Calculated properties

L10 PdNi (P4/mmm) | LAK | magnetic moment per atom 0.64 Bohr magnetons per atom
Cr2GaC MAX phase (P63/mmc), +3% uniaxial strain along [1-100], other dimensions held | PBEsol | mean distance to the closest neighbouring atom 2.124 angstrom | minimum first-shell distance around C 1.952 angstrom | longest C bond length in the first coordination shell 1.977 angstrom
tetragonal ordered Sn0.0625Si0.4375Ge0.5 (P-4m2) | LAK | volume 23.1 Å³ per atom
orthorhombic SnZnPAs (Pmm2), uniaxially strained by +1% along [010] | PBE | energy difference ΔE with respect to the unstrained lattice 0.677 meV per atom | applied uniaxial stress (σ > 0 for tension) 0.914 GPa
rock-salt SnS (Fm-3m) | r2SCAN | θ_D from elastic constants 292.3 K [experiment: SnS (phase not stated): Debye temperature = 270 K (80 K)]
MnP-type NiGe | PBEsol+SOC | electronic DOS in a window of about ±0.2 eV centered on the Fermi energy 0.301 states/eV per atom
cubic In2O (Pn-3m) | LDA | electronic DOS in a window of about ±0.2 eV centered on the Fermi energy 0.518 states/eV per atom | elastic constant C11 82.47 GPa | elastic constant C12 54.91 GPa
L12-ordered PdFe3, under an applied pressure of 3 GPa | PW91 | electronic DOS in a window of about ±0.2 eV centered on the Fermi energy 1.100 states/eV per atom | mean Fermi speed 2.853 10⁵ m/s | degree of spin polarisation around E_F -74.73 % | highest spin magnetic moment among all atomic sites 2.732 μB
orthorhombic Pd2Ge (Pnma) | PBEsol | electronic DOS in a window of about ±0.4 eV centered on the Fermi energy 0.215 states/eV per atom
B1 InN, at the lattice parameters of ScN | LDA | isotropic Poisson ratio (VRH) 0.299 | longitudinal acoustic velocity (polycrystalline average) 7.484 km s⁻¹ | v_t (polycrystal) 4.007 km s⁻¹ | θ_D from elastic constants 601.4 K [experiment: unstrained InN (P63mc): Debye temperature = 660 K (298 K)]
trigonal LaCaNaCl6 (P312) | PBE | elastic constant C13 19.41 GPa | elastic constant C33 31.39 GPa | elastic constant C44 15.42 GPa
tetragonal Ta2Zr (I4/mmm), uniaxially strained by -1.5% along [001] | LDA | volume 18.5 Å³ per atom
hexagonal V3Te4 (P63/m) | PBE | electronic DOS in a window of about ±0.4 eV centered on the Fermi energy 0.748 states/eV per atom
SnGeBi4Te8, 2D slab | HSE06@PBE (remark: doubtful) | electron affinity (EA) 4.85 eV
tetragonal ordered Hf0.5Ti0.5O2 (I-4m2), under an applied pressure of 10 GPa | vdW-DF-cx | volume 12.1 Å³ per atom
tetragonal Ru2LaKO6 (I-42m), -1.5% biaxial strain parallel to (001) | PBEsol | volume 11.7 Å³ per atom